First-principles data

We ran DFT-r2SCAN on Co-site Ni (3-fold site) in Mn2Co21B6 (space group Fm-3m, #225) (1 out of 21) and found that its unit cell dimension a is 10.42 Å, its average distance from the impurity site to the 3 nearest atoms is 2.059 Å and its ΔV_atom/V_atom is 0.244 %. We ran DFT-r2SCAN on La2Rh4NiAs3 (space group C222, #21) and found that its unit cell dimension a is 5.993 Å, its lattice constant b is 5.996 Å and its unit-cell parameter c is 10.07 Å. When KP2BiS6 (space group P21) is calculated with DFT-HSE06, the unit cell dimension a is 6.713 Å, the lattice constant b is 7.697 Å and the unit-cell parameter c is 10.04 Å. When Ga-site Ge in La2GaN3 (space group C2/c, #15) (1 out of 4) is calculated with DFT-r2SCAN, the unit cell dimension a is 5.673 Å, the lattice constant b is 10.99 Å, the unit-cell parameter c is 12.00 Å, the average distance from the impurity site to the 4 nearest atoms is 1.874 Å and the ΔV_atom/V_atom is -0.086 %. We ran DFT-r2SCAN on Co substituting for Ni in CaNi3Cu2 (space group P6/mmm) (1 in 18) and found that its unit cell dimension a is 4.917 Å, its unit-cell parameter c is 3.959 Å, its average distance from the impurity site to the 8 nearest atoms is 2.449 Å and its ΔV_atom/V_atom is 0.529 %. When Sr2NiCu3Si2 (space group P3m1) is calculated with DFT-r2SCAN, the unit cell dimension a is 4.094 Å, the unit-cell parameter c is 10.58 Å, the crystal density is 5.196 g/cc, the mean nearest-neighbor separation is 2.534 Å and the shortest interatomic distance is 2.375 Å. We ran DFT-r2SCAN on Sn substituting for Al (4-fold site) in Ba5InAl5 (space group P-6m2) (1 in 15) and found that its unit cell dimension a is 6.098 Å, its average distance from the impurity site to the 4 nearest atoms is 2.870 Å and its ΔV_atom/V_atom is 0.526 %. When Al substituting for Sn (site 3 of 5) in Sn5Ge9 (space group Imm2) (1 in 10) is calculated with DFT-r2SCAN, the unit cell dimension a is 4.198 Å, the lattice constant b is 4.219 Å, the unit-cell parameter c is 42.17 Å, the average distance from the impurity site to the 4 nearest atoms is 2.493 Å and the ΔV_atom/V_atom is -1.548 %.